First-principles data

Within RPBE//rev-vdW-DF2, the reaction Rh(acac)2* → Rh(acac)* + acac* on Al/Rh-terminated RhAl(110) (acac: acetylacetonate) (remark: this method puts whole depositions too far uphill) is found to have a reaction energy at infinite separation of the adsorbed species of -0.65 eV.
dissociation of adsorbed CF into C* and F* on Ru(0001) was studied in r²SCAN+rVV10//rev-vdW-DF2 (remark: not checked against measurements), where its reaction energy at infinite separation of the adsorbed species equals -0.53 eV.
the reaction Ta(CH3)3* → Ta(CH3)2* + CH3* on Si-terminated TaSi2(10-12) was studied in rev-vdW-DF2 (remark: this method puts whole depositions too far uphill; the surface itself rearranges), where its reaction energy at infinite separation of the adsorbed species equals -0.53 eV.
The reaction O-H* + MoCl5 → O-MoCl4* + HCl on amorphous Si2N2O with 1.7 NH2, 3.4 OH and 3.4 NH per nm² (1.18 nm² cell) was studied in HSE06-D3(BJ)//r²SCAN+rVV10 (remark: not checked against measurements; its edge-sharing tetrahedra may be unusually reactive; one patch of a glass that a learned potential made; the slab has a lower form), where its adsorbed-product state energy with respect to the isolated reactants equals -1.13 eV, its ΔE, separated reactants → separated products equals -1.07 eV and its energy required to desorb the gaseous product equals 0.06 eV.
Within rev-vdW-DF2, the reaction Si(CH3)(OCH(CH2N(CH3)2)(CH3))* → SiOCH(CH2N(CH3)2)(CH3)* + CH3* on Ni(111) (remark: not checked against measurements) is found to have a reaction energy at infinite separation of the adsorbed species of 0.28 eV.
Within optB88-vdW//r²SCAN+rVV10, the reaction [CH3O3S]* + Ru(tmm)(CO)3 → [CH3O3S]Ru(tmm)(CO)2* + CO (Ru(tmm)(CO)3 = tricarbonyl(trimethylenemethane)ruthenium) at a full inhibitor layer of methanesulfonic acid (bound by MeSO3H + NH2* → CH3SO3* + NH3; 3.4 per nm²) on amorphous Si3N4, surface groups: 4.3 NH2/nm² + 4.3 NH/nm² (1.16 nm² cell) (remark: not checked against measurements; its edge-sharing tetrahedra may be unusually reactive; one patch of a glass that a learned potential made; the slab has a lower form) is found to have an adsorbed-product state energy with respect to the isolated reactants of 0.79 eV and a ΔE, separated reactants → separated products of 0.97 eV.
The reaction O-H* + Hf(OiPr)4 → O-Hf(OiPr)3* + iPrOH (Hf(OiPr)4 = tetraisopropoxohafnium) at a full inhibitor layer of bis(dimethylamino)dimethylsilane (bound by SiMe2(NMe2)2 + H* → SiC4H12N* + C2H7N; 2.1 per nm²) on amorphous SiO2 with 4.1 OH per nm² (1.45 nm² cell) was studied in HSE06-D3(BJ)//r²SCAN+rVV10 (remark: not checked against measurements; one patch of a glass that a learned potential made; the separated products may be too high; the slab has a lower form), where its ΔE, separated reactants → separated products equals -0.26 eV.
Within RPBE//rev-vdW-DF2, the surface reaction CH2CHCH(ads) + O(ads) → CH2CHC(ads) + OH(ads) on Ir(211) (remark: not checked against measurements) is found to have a reaction energy at infinite separation of the adsorbed species of 0.19 eV.
splitting of chemisorbed CH3CH into adsorbed CH2CH and a hydrogen adatom on Al-terminated Al3Ta(110) was studied in r²SCAN+rVV10//rev-vdW-DF2 (remark: not checked against measurements), where its reaction energy at infinite separation of the adsorbed species equals 0.72 eV.
Within r²SCAN+rVV10, the reaction N-AlMeCl* + NH2 → N-AlCl(CH2)* + NH3 (hydrogen abstraction by a radical; following N-H* + AlMe2Cl → N-AlMeCl* + CH4; the grafted Al is bonded to one N and one NH2 of the surface) on AlN(10-10), with one NH2 on each top Al and one H on each top N (0.93 nm² cell) (remark: not checked against measurements) is found to have an E(separated products) − E(separated reactants) of -0.47 eV, a reaction energy ΔE from non-interacting reactants to adsorbed products, desorption not included of -0.74 eV and a volatile by-product desorption energy of 0.28 eV.
Within rev-vdW-DF2//r²SCAN+rVV10, the reaction Al (second layer) + Si (top layer) → Al (top layer) + Si (second layer) (direct exchange between the top two layers; the two bonded atoms swap places directly, with no adatom or vacancy to help) on clean Si(001) 2×1 (2.36 nm² cell) (remark: not checked against measurements) is found to have a reaction energy, E(products) − E(reactants) of -0.38 eV and an E_rxn to the product, at the best site located of -0.51 eV.
The reaction Al-O + NH3 → Al-NH2 + H-O of one molecule with one Al-O bond in amorphous HfAl2O5 (at one 1.79 Å bond picked as typical, with the attacked Al bonded to 4 O, and the leaving O to 1 Al and 2 Hf at angles of 120° and 128° to the bond) was studied in r²SCAN on r²SCAN+rVV10 geometries (remark: the same calculation in r2SCAN+rVV10 missed its lab check on reaction energies; a learned potential made the glass; other bonds change too; the search is unsure in glasses with a metal; the attacked bond doesn't fully break), where its ΔE_rxn (vs. free molecule + empty glass, negative = favourable) equals 1.83 eV.
Within r²SCAN+rVV10, the reaction [C2H3O2]* + Ru(EtCp)2 → EtCp* + [C2H3O2]Ru(EtCp) (Ru(EtCp)2 = bis(ethylcyclopentadienyl)ruthenium) at a full inhibitor layer of acetic acid (bound by AcOH + OH* → C2H3O2* + H2O; 3.4 per nm²) on OH-terminated a-WO3 (4.1 OH/nm²) as a model for tungsten native oxide (1.46 nm² cell) (remark: not checked against measurements; one patch of a glass that a learned potential made) is found to have a ΔE, separated reactants → separated products of 3.20 eV.
Within optB88-vdW//rev-vdW-DF2, the dissociation of adsorbed CH3N into adsorbed CH2N and H on the Al/Co-terminated CoAl(110) surface (remark: not checked against measurements) is found to have a reaction energy at infinite separation of the adsorbed species of -0.36 eV.
the surface reaction CHC(O)O(ads) + O(ads) → CC(O)O(ads) + OH(ads) on Mo(110) was studied in rev-vdW-DF2 (remark: not checked against measurements), where its reaction energy at infinite separation of the adsorbed species equals 0.85 eV.
Within HSE06-D3(BJ)//r²SCAN+rVV10, the reaction BuCCH → C6H9* + H* (by C-H scission; BuCCH = 1-hexyne) on OH-terminated amorphous HfO2 (6.7 OH nm⁻²) (1.19 nm² cell) (remark: not checked against measurements; one patch of a glass that a learned potential made) is found to have an adsorbed-product state energy with respect to the isolated reactants of -0.44 eV.